DFT results

## Zn2SiSe4 (No. 121), temperature: 600, carriers: holes, doping: 19
AMSET, without screening, in r2SCAN with spin-orbit coupling results
μ_p at 600 K from AMSET: 4 cm²/Vs
thermoelectric power from AMSET for 10¹⁹ holes/cm³ at 600 K: 563 μV/K
maximum p-type power factor at 600 K from AMSET: 14.0 μW/(cm K²)

## Pb2MgO3 (No. 62)
AMSET without the carriers' screening of phonons (r2SCAN's bands fitted to HSE06's, with spin-orbit coupling) results
μ_p at 600 K from AMSET: 2 cm²/Vs
maximum p-type power factor at 600 K from AMSET: 2.0 μW/(cm K²)
thermoelectric power from AMSET for 10¹⁹ holes/cm³ at 600 K: 440 μV/K
p-type zT_max at 600 K for an assumed κ_lat: 0.11
second-best-axis μ_p at 600 K computed with AMSET: 2 cm²/Vs
Fröhlich scattering rate for holes in the pristine material at 600 K: 635.4 per ps